Computed values

## MoBr<sub>4</sub>(g) + 3 SiH<sub>3</sub>Cl(g) → MoSi<sub>2</sub>(s) + SiBr<sub>4</sub>(g) + 3 H<sub>2</sub>(g) + 3 HCl(g)
ωB97M(2) with measured sublimation enthalpies and rev-vdW-DF2's formation energy of the solid results
remark: the same calculation in ωB97M-V missed its lab check
reaction enthalpy at 298 K: -2.41 eV

## amorphous SiO<sub>2</sub> surface with 4.1 OH groups per nm², band of the Si-O stretch of O bonded to Hf and Si (mixed with the Si-O stretch of OH bonded to Si; antisymmetric Hf-O stretch of O bonded to Hf and Si; the lower in wavenumber of 2 such; one mode per cell) at the reacting site after the step O-H* + O-HfBr3* → (O)2HfBr2* + HBr (earlier: HfBr4 binds at O-H and loses Br as HBr), 1.5 nm² per periodic cell
rev-vdW-DF2 results
remark: such values missed their lab check in r2SCAN+rVV10; one small patch, and a learned potential made the glass; the product may have lower forms
harmonic wavenumber: 955 cm-1